Computed values

1. PtIrBr₇ (space group C2/c): r²SCAN+rVV10 E_f -0.34 eV per atom